Simulation summary

compound  symmetry  case  functional  remark  result
Si(111), with one OH on each top Si atom  -  ordered monolayer of the aminosilane C22H49NSi (O-H* + R-SiMe2(NMe2) → O-SiMe2R* + HNMe2, R = octadecyl), 3.13 × 10¹⁴ molecules/cm², 2 per cell  BEEF-vdW on rev-vdW-DF2 geometries  not checked against measurements  monolayer formation energy per molecule from the uncoated substrate and the vapor (negative values favorable) -1.19 eV
the reaction RhCl(CO)2* → RhCl(CO)* + CO* on Si-terminated MnP-type RhSi(011) (axes b < a < c) precovered with 7.6 I per nm²  -  1.58 nm² cell  rev-vdW-DF2  the layer rearranges into a higher form than its reference, and a lower one may exist  Rh-C bond length in the transition state (breaking bond) 3.11 Å; ν‡ (magnitude of the imaginary frequency, fixed slab) 19 cm^-1; transition-state net Bader charge of the adsorbate -1.19 e; ΔZPE‡ (forward) -0.01 eV
amorphous phase of In-Ga-Zn-O with 4:1:1 cation stoichiometry  -  O atom (bonded to 4 In; 3.19 Å from the defect) at interstitial H (charge +1; as a hydroxyl; nearest metals In at 2.5 Å, Zn at 2.5 Å, In at 2.6 Å, In at 2.8 Å and In at 3.0 Å)  r²SCAN  not checked against measurements; a learned potential made the glass; without the cell's charged background, about 0.2 eV higher per unit of positive charge; with the core hole its sign may differ  initial-state O 1s core-level binding energy shift relative to the O average in the defect-free film 0.46 eV; initial-state ΔBE(O 1s) vs. the same atom without the defect 0.37 eV
surface-hydroxylated m-HfO2(001) (7.6 OH_br/nm²)  -  C atom (bonded to H and 2 C; one of 3 alike) of intact adsorbed HfCp(NMe2)3, θ = 0.95 nm⁻²  r²SCAN ΔSCF on r²SCAN+rVV10 geometries  not checked against measurements; partly dissociated, with a bond stretched by over 18%; at best metastable, as a reacted form is lower  C 1s XPS chemical shift vs. C bonded to H, 2 C and Hf in the free HfCp(NMe2)3 molecule -1.50 eV; initial-state part of the C 1s shift (relative to C bonded to H, 2 C and Hf in gaseous HfCp(NMe2)3) -0.34 eV; final-state (screening) contribution to the C 1s core-level binding-energy shift relative to C bonded to H, 2 C and Hf in gaseous HfCp(NMe2)3 -1.16 eV
luzonite-type Ga0.75Al0.25As  -  Sn dopant on an Al site (Sn_Al), chemically ordered alloy  HSE06  this method missed its lab check  most positive stable charge state 1 e; lowest charge state that is stable 0.00 e
α-calcium difluoride  -  Y dopant on a Ca site (Y_Ca), net magnetization 1 μB (q = 0), 0 μB (q = -1), metastable geometry for q = 0  DD-r²SCAN  one charge is never the lowest (negative U); a lower electronic state was found; such barriers missed their lab check, and real ones can be far lower  classical activation energy for electron capture at charge 0, from the CC diagram 0.03 eV; Marcus barrier for electron capture in charge state 0 0.02 eV
antiferrodistortive strontium titanium oxide  -  Sc–Na complex (Sc_Ti–Na_Sr), charge -1, spin 1/2, about C1 symmetry, nucleus: Sc with 6 O at 2.03 to 2.09 Å, part of the defect, 4.32 Å from the atom with the most spin  PBEsol on HSE06 geometries  not checked against measurements; this charge is never the stable one; some of the distortion may be the host's own  scandium-45 quadrupole coupling constant (QCC) 5.20 MHz
amorphous phase of In-Ga-Zn-O with 10:1:1 cation stoichiometry  -  O atom (bonded to 3 In and 1 Zn at 2.03 to 2.28 Å), quenched, defect-free, sample ID 6  r²SCAN  such values missed their lab check; a learned potential made the glass  ¹⁷O quadrupole coupling constant (C_Q) -2.78 MHz; electric-field-gradient (EFG) asymmetry η 0.55
H2O(ads) → OH(ads) + H(ads) on Mo(321) at a C6H6 precoverage of 1.2 nm⁻²  -  periodic surface cell of 1.67 square nanometres  harmonic transition-state theory on optB88-vdW//rev-vdW-DF2  the same calculation in rev-vdW-DF2 missed its lab check on clean surfaces' barriers; any barrier to entering the layer is left out  log10 γ (reaction probability per gas-phase collision with the surface, no blocking by the layer, 300 °C) 0.0
amorphous GaZnO_x (Ga/Zn = 2/1)  -  Zn atom (bonded to 4 O at 1.93 to 2.04 Å), quenched, defect-free, sample ID 8  r²SCAN  such values missed their lab check; a learned potential made the glass  ⁶⁷Zn quadrupolar coupling constant C_Q -19.7 MHz; electric-field-gradient (EFG) asymmetry η 0.63
hafnium(III) nitride  Fm-3m  freestanding (100) thin film (t = 0.45 nm), 2 atomic layers thick, [001] transport direction, T = 300 K  RPBE on rescaled r²SCAN geometries  not checked against measurements  width-normalised Sharvin conductance GSh/W 7.30 G₀/nm; ballistic conductance per unit cross-sectional area 1.24 ×10¹⁵ S/m²; ballistic conductance per unit area normalised by its bulk value 1.19; fraction of bulk conductivity at the same constant scattering time 0.849
solution-phase reaction HF + Ge(OH)(SiH3)3 → H2O + GeF(SiH3)3 (solvent: water)  -  undissociated solutes at 1 mol L⁻¹ in pure water, no explicit solvent molecules  ωB97M-V/C-PCM//B3LYP-D4  checked against only a few measurements  ΔG_rxn at 25 °C -30.9 kJ mol⁻¹
the reaction Pt(CH2CHCH2)* → Pt* + CH2CHCH2* on Pt(111)  -  -  harmonic transition-state theory on rev-vdW-DF2  this method missed its lab check on barriers  log10 of the rate constant of the forward reaction in s⁻¹ at 200 °C 5.2; log10 of the rate constant of the forward reaction in s⁻¹ at 300 °C 6.5; log10 of the rate constant of the forward reaction in s⁻¹ at 400 °C 7.3; log10 of the reverse rate coefficient in s⁻¹ per surface site at 300 °C, for unit coverages of the reacting species 9.7
alpha-quartz germanium oxide  -  H–Hf complex (H_i–Hf_Ge), charge +1, atom: Hf with 4 O at 1.91 to 2.08 Å, part of the defect  r²SCAN ΔSCF  such values missed their lab check, which had only other elements; the frozen core may make Hf's shifts 10 to 20% too large  Hf 4f BE shift referenced to the hafnium-on-germanium defect with charge 0 1.28 eV; initial-state Hf 4f binding-energy shift with respect to the Hf_Ge defect with charge 0 1.27 eV; Hf 4f XPS shift due to final-state effects (referenced to hafnium substituting for germanium in the 0 charge state) 0.01 eV
wurtzite AlN  P63mc  Y on Al's site next to a vacancy of N, charge +1  r²SCAN  such values missed their lab check  N 1s BE(defective) − BE(pristine), initial state only, 2-atom mean for the lower-valued of 2 kinds of site at 2.6 Å from the defect centre 0.10 eV; initial-state ΔEB(N 1s) w.r.t. perfect crystal (one atom at r = 2.6 Å from defect center, higher-valued of 2 site types at this r) 0.19 eV; initial-state chemical shift of the nitrogen 1s binding energy for one atom 2.8 Å from the centre of the defect, referenced to the perfect lattice 1.18 eV; N 1s BE(defective) − BE(pristine), initial state only, 2-atom mean for the lower-valued of 2 kinds of site at 3.2 Å from the defect centre 0.74 eV; initial-state ΔEB(N 1s) w.r.t. perfect crystal (avg. of 2 atoms at r = 3.2 Å from defect center, higher-valued of 2 site types at this r) 0.82 eV; initial-state N 1s BE shift vs. the perfect crystal (avg. of 2 atoms, 3.6 Å from defect center) 0.66 eV
m-ZrO2(-111) fluorinated to 18.0 F per nm²  -  ligand transfer F* + In(CH3)3 → CH3* + InF(CH3)2, which hands CH3 to a top Zr atom (originally bonded to 5 F and 3 O), in-plane supercell area: 1.33 nm2  HSE06-D3(BJ)//r²SCAN+rVV10  not checked against measurements; the starting site has a lower form; the surface is metastable, as it has a lower form  E_ads before reaction (negative = bound) -0.69 eV; ΔE (separated reactants → separated products) 0.96 eV; final-state energy before desorption, relative to the separated reactants -0.40 eV; energy to desorb the gaseous product 1.36 eV
zinc-blende CdTe  F-43m  As on Te's site next to In on Cd's site, charge 0, atom: As with 1 In at 2.59 Å and 3 Cd at 2.62 to 2.63 Å, part of the defect  r²SCAN  -  net Bader charge on As in the ground state -0.70 e
free-standing GaSe monolayer with an In adatom  -  -  r²SCAN+rVV10 + spin-orbit coupling  such values missed their lab check  (+/0) thermodynamic transition level above the valence band edge 1.92 eV; (+/0) thermodynamic transition level below the conduction band edge 0.65 eV; ε(+1/0) vs. vacuum -4.14 eV; (0/-) thermodynamic transition level above the valence band edge 2.07 eV; (0/-) thermodynamic transition level below the conduction band edge 0.50 eV; ε(0/-1) vs. vacuum -3.99 eV
thermal ALD Ni2Al3 on an Al-terminated Ni2Al3 (10-11) substrate, with an Ni(iPr-amd)2 dose followed in turn by Al(CH3)3 and H2 doses  -  doses: 10 Pa for 2 s then 100 Pa for 10 s then 100 Pa for 10 s, with 5 s purges, iPr-amd: N,N'-diisopropylacetamidinate  a mean-field microkinetic model on r²SCAN+rVV10//rev-vdW-DF2 (worse than guessing on published processes)  this model missed its lab check; the precursor already loosens a ligand as it lands; the model has no sink for the precursor's carbon, so any that stays limits growth; saturation is unsure, as dense layers rebuild the surface; no growth of Ni2Al3, with solid AlN favoured; that may be false, as this functional puts deposition too far uphill; the co-reactant alone keeps depositing its own metal  net growth per cycle of aluminum at a deposition temperature of 300 °C 0.76 atoms/nm²; net growth per cycle of nickel at a deposition temperature of 300 °C 0.00 atoms/nm²
gas-phase ligand-exchange reaction TaH2F3 + AlH3 → TaH3F2 + AlH2F  -  -  collision-limit rate theory on r²SCAN-D4//ωB97X-D3(BJ)  not checked against measurements; no saddle was found, and the real rate may be far lower; the pair may be trapped as a complex  upper bound on log10(k∞/cm³ molecule⁻¹ s⁻¹) at 100 °C -9.4; upper bound on log10(k∞/cm³ molecule⁻¹ s⁻¹) at 200 °C -9.3; upper bound on log10(k∞/cm³ molecule⁻¹ s⁻¹) at 300 °C -9.3; upper bound on log10(k∞/cm³ molecule⁻¹ s⁻¹) at 400 °C -9.3
amorphous InZnO_x (In/Zn = 1/3)  -  Zn atom (bonded to 4 O at 1.94 to 2.15 Å), quenched, defect-free, sample ID 7  HSE06 on r²SCAN geometries  such values missed their lab check; a learned potential made the glass; the sign means little, as η is near 1  ⁶⁷Zn quadrupolar coupling constant C_Q -13.9 MHz
an α-In2Se3-type monolayer of AlGaTe3 (Te-Al-Te-Ga-Te from the bottom)  -  the polar form is the one with its fourfold metal below, in a form that is polar, but stacked as AbBaC, on its own relaxed lattice  LDA  not checked against measurements; rough, as the gap is nearly or fully closed; the gap closes away from the polar form, so it's sensitive to the k-mesh; the polar form is unstable  total energy referenced to the polar state 3.50 meV per 5-atom cell
hafnon (hafnium(IV) silicate)  -  interstitial Pt atom (Pt_i), minimum-energy geometry along the jump path  GGA-PBEsol  not checked against measurements  min eig(Pij), elastic dipole tensor, q = +2, EF − E_VBM = 0 (positive for expansion) 8.9 eV; middle principal elastic dipole moment at charge +2, Fermi level at VBM (sign convention: positive expands the crystal) 18.1 eV; largest principal elastic dipole component, q = +2, Fermi level referenced to and set at the VBM (positive sign for lattice dilation) 23.2 eV
amorphous In-Ga-Zn oxide (In:Ga:Zn = 3:2:1)  -  In atom (bonded to 6 O; 3.63 Å from the defect) at an O vacancy (charge 0; the missing O was bonded to 2 In and 1 Ga; nearest metals In at 1.5 Å, In at 1.8 Å, Ga at 2.2 Å, In at 3.6 Å and Ga at 3.7 Å)  r²SCAN  such values missed their lab check, which had only other elements; a learned potential made the glass; the structure isn't a minimum in HSE06  ¹¹⁵In nuclear quadrupole coupling constant (C_Q) -194 MHz; electric-field-gradient (EFG) asymmetry η 0.22
single extra Mo atom in B- and P-containing silicate glass (BPSG) with 3 B and 2 P per 14 Si  -  q = +1, midgap Fermi level, mean over the most stable site in each supercell  HSE06 on r²SCAN geometries  not checked against measurements; the glass is a bond-switching model  solution energy relative to a free Mo atom -2.14 eV
β-trisilicon tetranitride  -  O–Hf complex (O_i–Hf_Si), charge -1, spin 1/2, about C1 symmetry, nucleus: N with 2 Si at 1.68 to 1.69 Å and 1 Hf at 2.02 Å, 2.63 Å from the atom with the most spin  DD-PBE0 on HSE06 geometries  this charge is never the stable one  ¹⁴N Fermi contact hyperfine constant 0.84 MHz; axial part b of the ¹⁴N hyperfine interaction (A∥ = a_iso + 2b) 0.64 MHz; ¹⁴N NQCC 1.78 MHz; Voronoi atomic spin population ρ 0.007 electrons
O_i near the SiO2/4H-SiC(11-20) interface  -  host a-SiO2, depth from interface 1: 0.8 Å, bonded neighbors: 2 Si at q = 0, 2 Si at q = -2  HSE06  one site in one model; its rebonding leaves an atom further out short of a bond; its depth differs with its charge  total spin magnetic moment (q = -1) 1 μB; d(O–Si), shortest bond of the O atom, q = -1 1.576 Å; IAO-based partial atomic charge on O at total charge -1 -0.92 e; largest Hirshfeld-projected spin on any one atom, an C atom, charge state -1 0.58 μB
O vacancy near the interface of SiO2 on the polar faces of GaN  -  6.1 Å into the amorphous SiO2 from interface 1, the Ga face, (0001), of GaN against SiO2, total charge +1, reaction: Si-H-Si → Si-Si + H on a nearby anion  r²SCAN + transition-state theory with a kT/h prefactor  one path at one site in one model; more than one step, with one saddle converged; the products have a lower arrangement; not checked against measurements  log10(k_reverse [s⁻¹]) at 125 °C, incl. ZPE 7.0; log10(k_reverse [s⁻¹]) at 400 °C, incl. ZPE 9.7
amorphous GaZnO_x (Ga/Zn = 1/2)  -  Zn atom (bonded to 5 O; to 4 O without the defect; 3.74 Å from the defect) at interstitial H (charge -1; as H on metal; nearest metals Zn at 1.6 Å, Zn at 1.7 Å, Zn at 2.0 Å, Zn at 2.7 Å and Zn at 3.4 Å)  HSE06 on r²SCAN geometries  such values missed their lab check; a learned potential made the glass; usually not the lowest form at this charge  ⁶⁷Zn quadrupolar coupling constant C_Q 10.7 MHz
Ir(acac)(CO)2(ads) → Ir(CO)2(ads) + acac(ads) on Ir(211) at a precoverage of 5.5 H nm⁻²  -  1.82 nm² cell, acac: acetylacetonate  harmonic transition-state theory on optB88-vdW//rev-vdW-DF2  the same calculation in rev-vdW-DF2 missed its lab check on clean surfaces' barriers; an adsorbed state may be short-lived; may be too fast, as any rise to the separated fragments isn't counted  log10 of the rate constant of the forward reaction in s⁻¹ at 200 °C 11.1; log10 of the rate constant of the forward reaction in s⁻¹ at 300 °C 11.6; log10 of the rate constant of the forward reaction in s⁻¹ at 400 °C 11.9
silicon(IV) oxide  P3_121  (10-10) surface, α-quartz structure, 17.0 Å slab, relaxed in the 1×1 cell, a corrugated cut whose sides interlock by 1.15 Å, with O outermost on both sides, on one of the slab's two faces, for the Si atom 0.84 Å below the outermost atom  r²SCAN  the slab may have begun to change phase, so it may depend on the thickness; may depend on the slab's thickness  atomic displacement along the outward surface normal from the bulk-truncated position -1.46 Å; lateral displacement relative to the bulk-terminated position 1.15 Å; net Bader charge 3.25 e; d_min(Si-O) 1.623 Å
germanium  -  interstitial vanadium atom, ground-state structure at each charge state q  DD-r²SCAN  -  min eig(Pij), elastic dipole tensor, q = +1, EF − E_VBM = 0 (positive for expansion) 4.9 eV; middle principal elastic dipole moment at charge +1, Fermi level at VBM (sign convention: positive expands the crystal) 6.1 eV; largest principal elastic dipole component, q = +1, Fermi level referenced to and set at the VBM (positive sign for lattice dilation) 6.1 eV